Computed values

| Formula | Space group | System | Theory | Remark | Result |
|---|---|---|---|---|---|
| spinel ZnIn2O4 | Fd-3m | +1% uniaxial strain along [111] | CHGNet 0.3.0 (machine-learned potential) | - | strain energy 0.484 meV atom⁻¹; applied uniaxial stress (σ > 0 for tension) 1.214 GPa |
| InAlPSb | R3m, rhombohedral | -2% isotropic strain within the (0001) plane | SevenNet-l3i5 (machine-learned potential) | - | strain energy 7.035 meV atom⁻¹; ⟨σ∥⟩ (tension positive) -2.008 GPa |
| RbSO2F | P21/m, monoclinic | -1% isotropic strain within the (001) plane | DFT (PBEsol) | - | strain energy 0.966 meV atom⁻¹; ⟨σ∥⟩ (tension positive) -0.517 GPa |
| Ge3SiO8 | Cmmm, orthorhombic | (001) in-plane biaxial strain of +3%, no out-of-plane cell relaxation | rigid-ion Morse (force field) | - | strain energy 27.53 meV atom⁻¹; ⟨σ∥⟩ (tension positive) 14.42 GPa |
| Ti3PtSi4 | Pm, monoclinic | +0.8% isotropic strain within the (001) plane | MACE-MPA-0 (machine-learned potential) | - | strain energy 0.858 meV atom⁻¹; ⟨σ∥⟩ (tension positive) 1.224 GPa |
| GeSi5 | C2/m | +2% uniaxial strain along [010], other dimensions held | DFT (PBEsol) | - | strain energy 4.406 meV atom⁻¹; applied uniaxial stress (σ > 0 for tension) 3.397 GPa |
| Ni2CuAl3 | Pm, monoclinic | +1.5% isotropic strain within the (100) plane | MACE-MPA-0 (machine-learned potential) | - | strain energy 3.237 meV atom⁻¹; ⟨σ∥⟩ (tension positive) 2.638 GPa |
| MgZnO2 | Pmc21 | +3% uniaxial strain along [100], other dimensions held | PET-MAD-S 1.6 (machine-learned potential) | - | strain energy 6.534 meV atom⁻¹; applied uniaxial stress (σ > 0 for tension) 5.807 GPa |
| Bi2RuFeO6 | R3, rhombohedral | (0001) in-plane biaxial strain of -4.5%, no out-of-plane cell relaxation | SevenNet-l3i5 (machine-learned potential) | - | strain energy 62.70 meV atom⁻¹; ⟨σ∥⟩ (tension positive) -22.71 GPa |
| CuIn2Al3O8 | Cm, monoclinic | (001) in-plane biaxial strain of +1.6%, no out-of-plane cell relaxation | MACE-MPA-0 (machine-learned potential) | - | strain energy 6.258 meV atom⁻¹; ⟨σ∥⟩ (tension positive) 5.319 GPa |
| rock-salt PbTe | - | uniaxial [001] strain of -1% | DFT (PBE) | - | strain energy 1.207 meV atom⁻¹; applied uniaxial stress (σ > 0 for tension) -1.106 GPa |
| BaSrTi2O6 | Pm, monoclinic | +1.6% isotropic strain within the (100) plane | DFT (PBEsol) | - | strain energy 3.893 meV atom⁻¹; ⟨σ∥⟩ (tension positive) 3.396 GPa |
| beta-LiAl | Fd-3m | +0.75% biaxial strain in the (001) plane | SevenNet-l3i5 (machine-learned potential) | - | strain energy 0.308 meV atom⁻¹; ⟨σ∥⟩ (tension positive) 0.412 GPa |
| Au9InSn2 | P2, monoclinic | +2.4% isotropic strain within the (001) plane | r2SCAN meta-GGA | doubtful | strain energy 4.917 meV atom⁻¹ |
| Hf3ZrO8 | Pmm2, orthorhombic | +1.6% isotropic strain within the (100) plane | DFT (PBEsol) | - | strain energy 4.706 meV atom⁻¹; ⟨σ∥⟩ (tension positive) 4.524 GPa |
| Ge2Si3 | Cm, monoclinic | (010) in-plane biaxial strain of -3%, no out-of-plane cell relaxation | GFN1-xTB (tight binding) | - | strain energy 26.30 meV atom⁻¹; ⟨σ∥⟩ (tension positive) -6.582 GPa |
| Bi3V3N8 | Pm | +2.4% uniaxial strain along [100] | SevenNet-0 (machine-learned potential) | doubtful: it relaxed to a cell whose proportions differ from the given one's by over 8% | strain energy -3.809 meV atom⁻¹; applied uniaxial stress (σ > 0 for tension) -0.326 GPa |
| TiGe2O6 | C2, monoclinic | uniaxial [001] strain of +1.5% | PET-MAD-S 1.6 (machine-learned potential) | - | strain energy 0.620 meV atom⁻¹; applied uniaxial stress (σ > 0 for tension) 0.844 GPa |
| Si4GeC3 | P-43m, cubic | uniaxial [111] strain of +1%, laterally clamped | DFT (PBE) | - | strain energy 1.053 meV atom⁻¹; applied uniaxial stress (σ > 0 for tension) 3.174 GPa |
| Cu3AsS4 | Pmn21, orthorhombic | +0.8% isotropic strain within the (001) plane | r2SCAN meta-GGA | - | strain energy 1.028 meV atom⁻¹; ⟨σ∥⟩ (tension positive) 1.301 GPa |
| TiSi3O8 | Cmmm, orthorhombic | -0.8% isotropic strain within the (100) plane | rigid-ion Morse (force field) | - | strain energy 2.023 meV atom⁻¹; ⟨σ∥⟩ (tension positive) -4.604 GPa |
| β-Si3N4 | P63/m | +1.5% biaxial strain in the (0001) plane, other dimensions held | DFT (PBE) | - | strain energy 8.484 meV atom⁻¹; ⟨σ∥⟩ (tension positive) 8.260 GPa |
| Ni2AlSb | P4mm | -1.5% biaxial strain in the (100) plane | MACE-MPA-0 (machine-learned potential) | - | strain energy 1.957 meV atom⁻¹; ⟨σ∥⟩ (tension positive) -1.500 GPa |
| defect chalcopyrite CdGa2Te4 | - | uniaxial [001] strain of +0.75% | DFT (PBE) | - | strain energy 0.082 meV atom⁻¹; applied uniaxial stress (σ > 0 for tension) 0.178 GPa |
| Si2GeO6 | C2, monoclinic | uniaxial [100] strain of -1.5% | PET-OMAD-S (machine-learned potential) | - | strain energy 0.564 meV atom⁻¹; applied uniaxial stress (σ > 0 for tension) -0.910 GPa |
| Hf2ZrTiS8 | P2/m, monoclinic | uniaxial [010] strain of +4.5%, laterally clamped | PET-OMat-S+D3(BJ) (machine-learned potential) | - | strain energy 17.17 meV atom⁻¹; applied uniaxial stress (σ > 0 for tension) 5.647 GPa |
| In3GaSe4 | Cmmm, orthorhombic | uniaxial [001] strain of +3%, laterally clamped | MACE-MPA-0 (machine-learned potential) | - | strain energy 4.601 meV atom⁻¹; applied uniaxial stress (σ > 0 for tension) 1.932 GPa |
| Co3Ni2Si10 | C2/m, monoclinic | uniaxial [010] strain of -1.5% | MACE-MPA-0 (machine-learned potential) | - | strain energy 1.780 meV atom⁻¹; applied uniaxial stress (σ > 0 for tension) -2.829 GPa |
| MgO | R-3m, rhombohedral | +1.5% isotropic strain within the (0001) plane | PET-MAD-S 1.6 (machine-learned potential) | - | strain energy 5.239 meV atom⁻¹; ⟨σ∥⟩ (tension positive) 5.788 GPa |
| Zn5S3Se2 | R3m, rhombohedral | +3% isotropic strain within the (10-10) plane | DFT-LDA | - | strain energy 14.55 meV atom⁻¹; ⟨σ∥⟩ (tension positive) 3.959 GPa |
| CaMgF4 | Cmmm, orthorhombic | uniaxial [100] strain of +1.2% | MACE-MPA-0 (machine-learned potential) | - | strain energy 0.832 meV atom⁻¹; applied uniaxial stress (σ > 0 for tension) 1.589 GPa |
| Ti2Mo2C3Si | P63/mmc, hexagonal | (0001) in-plane biaxial strain of -2.4%, no out-of-plane cell relaxation | SevenNet-0 (machine-learned potential) | - | strain energy 20.80 meV atom⁻¹; ⟨σ∥⟩ (tension positive) -12.54 GPa |